First-principles data

Formula & Space group & Theory & Electron effective mass [m0] \\
\hline
Li2MgGeBr6 & R3 & r²SCAN+rVV10 & 1.40 \\
BaPbAl$_{4}$O$_{8}$ & Imm2, orthorhombic & r2SCAN meta-GGA & 1.30 \\
Ca3ZnON2 & P4/mmm & r2SCAN meta-GGA & 1.10 \\
La$_{6}$PdCl$_{11}$ & C2/m, monoclinic & r²SCAN+rVV10 & 1.90 \\
PrP$_{3}$O$_{9}$ & C222$_{1}$, orthorhombic & r2SCAN meta-GGA & 0.69 \\
Cr$_{3}$Al & Fm$\bar{3}$m, cubic & r2SCAN meta-GGA & 1.20 \\
Gd$_{2}$Zr$_{2}$O$_{5}$Se$_{2}$ & I4/mmm, tetragonal & r2SCAN meta-GGA & 1.00 \\
Na$_{3}$MnCr$_{3}$O$_{8}$ & R$\bar{3}$m, rhombohedral & r²SCAN+U & 2.00 \\
K2PuTiTe4 & P2/m & r²SCAN+rVV10 & 4.90 \\
MgTiSiO$_{5}$ & Cc, monoclinic & r2SCAN meta-GGA & 3.10 \\
Ba3GeO5 & R3m & r2SCAN meta-GGA & 0.44 \\
KLiSnF$_{6}$ & P$\bar{3}$1c, trigonal & r2SCAN meta-GGA & 0.80 \\
C5H7ClN2NiO4 & Pna21 & r²SCAN+rVV10 & 5.00 \\
Ce2NCl2F & Ibam & r²SCAN+U & 1.30 \\
KEu(NH$_{2}$)$_{4}$ & C2/c, monoclinic & r2SCAN meta-GGA & 12.00 \\
Cs$_{3}$Na$_{2}$NpCl$_{9}$ & P$\bar{3}$m1, trigonal & r²SCAN+rVV10 & 11.00 \\